## magnesium orthogermanate (No. 227), pressure: 5 GPa
WC results
conduction-band effective mass: 0.32 m_0

## β-lutetium disilicate, pressure: 3 GPa
DFT-HSE06 results
largest Lu–ligand distance in the first coordination shell: 2.261 Å
change in cell volume: -1.864 %

## TiFePd2 (I4/mmm)
DFT-r2SCAN results
remark: doubtful
longitudinal wave velocity of the polycrystalline aggregate: 5.529 km/s
speed of sound (shear waves, polycrystal): 2.929 km/s
Debye temperature from elastic constants: 401.1 K

## CsK3S2 (P-4m2)
PBE0 results
calculated band gap: 3.6 eV

## ordered PbZnS<sub>0.5</sub>Se<sub>1.5</sub> (No. 156)
DFT-r2SCAN results
E<sub>f</sub>: -0.6 eV per atom

## uranium boron carbide (No. 63)
DFT-HSE06 results
calculated band gap: 0.0 eV

## NbMn<sub>2</sub>Ga (No. 225), nonmagnetic calculation
DFT-PBEsol results
D(E) averaged from about 0.4 eV below to about 0.4 eV above E<sub>F</sub>: 1.378 states/eV per atom
energy referenced to the solution from a ferromagnetic initial guess: 109.5 meV per Mn atom

## BaS (Pm-3m), at 1.5 GPa
GLLB-SC results
conduction-band effective mass: 0.39 m_0

## LaSe<sub>5</sub> (No. 63)
optB88-vdW results
D(E) averaged from about 0.4 eV below to about 0.4 eV above E<sub>F</sub>: 0.455 states/eV per atom

## B1 gallium monophosphide
HSE12s results
D(E) averaged from about 0.2 eV below to about 0.2 eV above E<sub>F</sub>: 0.435 states/eV per atom
⟨v<sub>F</sub>⟩: 9.408 10⁵ m/s

## Pb3Mg2S5 (C2/m), on the lattice of Pb3Cd2S5
mBJ results
calculated band gap: 1.9 eV

## Bi2SnTeSe4 (P1)
DFT-HSE06 results
calculated E<sub>g</sub>^dir: 1.278 eV

## ZrRh<sub>2</sub>Ga (No. 225)
MACE-MPA-0 (machine-learned potential) results
mean atomic volume: 16 A^3/atom

## TaMoCo<sub>5</sub>Cu (No. 123)
r2SCAN+SOC results
D(E) averaged from about 0.2 eV below to about 0.2 eV above E<sub>F</sub>: 0.324 states/eV per atom
maximum site-projected spin moment: 0.971 Bohr magnetons
magnitude of the largest atomic orbital magnetic moment: 0.031 Bohr magnetons

## MnPdP (No. 189)
PBEsol+DMFT results
remark: not the ground state
largest paramagnetic-state d-shell local moment at long times: 3.519 Bohr magnetons
max. d-shell μ<sub>inst</sub>: 3.677 Bohr magnetons

## Ru<sub>4</sub>Rh<sub>3</sub>Co (No. 6)
MACE-MPA-0 (machine-learned potential) results
G<sub>H</sub>: 160.7 GPa
Young's modulus (Voigt–Reuss–Hill average): 409.0 GPa
Voigt-Reuss-Hill Poisson ratio ν<sub>VRH</sub>: 0.273
longitudinal wave velocity of the polycrystalline aggregate: 6.615 km/s
speed of sound (shear waves, polycrystal): 3.697 km/s
Debye temperature from elastic constants: 512.9 K

## BaCu<sub>2</sub>Si (No. 194)
DFT-PBEsol results
E<sub>f</sub>: -0.3 eV per atom

## Cs<sub>3</sub>H<sub>2</sub>F (No. 63)
DFT-r2SCAN results
median optical transition energy: 9.878 eV

## beta-NiMn, [001] axis strained uniaxially by +1%
DFT-HSE06 results
net spin moment: 2.5 Bohr magnetons per atom

## CaRuCuSi<sub>2</sub> (No. 22), chemically ordered, I-4m2
DFT-r2SCAN results
mean atomic volume: 16 A^3/atom

## ordered HfPtS<sub>3</sub>Te<sub>0.5</sub>Se<sub>0.5</sub> (No. 1), cell parameters taken from Ti<sub>2</sub>Pt<sub>2</sub>S<sub>6</sub>TeSe
HSE06+D3(BJ) results
calculated E<sub>g</sub>^dir: 1.129 eV

## In4N2PSb (Cm)
MS0 results
remark: doubtful: it includes the strain energy of another functional's geometry
E<sub>f</sub>: 0.3 eV per atom

## lithium hexafluoromolybdate(IV) (No. 149)
PBEsol+SOC results
D(E) averaged from about 0.2 eV below to about 0.2 eV above E<sub>F</sub>: 0.828 states/eV per atom
maximum site-projected spin moment: 1.674 Bohr magnetons
magnitude of the largest atomic orbital magnetic moment: 0.258 Bohr magnetons

## Mg<sub>2</sub>ZrCu<sub>4</sub>Ge (No. 123)
MACE-MPA-0 (machine-learned potential) results
mean atomic volume: 16 A^3/atom

## Hf<sub>2</sub>TiNi<sub>4</sub>Ge<sub>4</sub> (No. 71), [010] axis strained uniaxially by -0.8%
SG4 results
D(E) averaged from about 0.4 eV below to about 0.4 eV above E<sub>F</sub>: 0.448 states/eV per atom
elastic strain energy: 0.674 meV atom⁻¹
uniaxial stress (tension positive): -1.655 GPa

## MoSbF<sub>6</sub> (No. 148)
DFT-PBEsol results
maximum site-projected spin moment: 2.529 Bohr magnetons

## Cd<sub>2</sub>Sn<sub>2</sub>ZnSe<sub>5</sub> (No. 160), pressure: 4.5 GPa
DFT (LDA) results
D(E) averaged from about 0.2 eV below to about 0.2 eV above E<sub>F</sub>: 0.103 states/eV per atom

## NbTa<sub>2</sub>SiC<sub>4</sub> (No. 156)
DFT-HSE06 results
lowest q = 0 optical phonon frequency ν<sub>opt</sub> (minus sign if imaginary): 71.01 cm⁻¹

## Ta<sub>4</sub>MnRu (No. 59)
PET-OMat-S (machine-learned potential) results
lowest q = 0 optical phonon frequency ν<sub>opt</sub> (minus sign if imaginary): 59.01 cm⁻¹

## Fe<sub>3</sub>GaN (No. 63), biaxially strained by +0.5% in the (001) plane
DFT-HSE06 results
remark: doubtful
mean atomic volume: 12 A^3/atom

## HfSeHBr (R3m)
r2SCAN+rVV10 results
E<sub>f</sub>: -1.4 eV per atom

## CsBiTe<sub>2</sub> (No. 160)
PET-MAD-S 1.6 (machine-learned potential) results
C<sub>44</sub>: 16.40 GPa
Voigt-Reuss-Hill Poisson ratio ν<sub>VRH</sub>: 0.283
longitudinal wave velocity of the polycrystalline aggregate: 2.652 km/s
speed of sound (shear waves, polycrystal): 1.459 km/s
Debye temperature from elastic constants: 140.0 K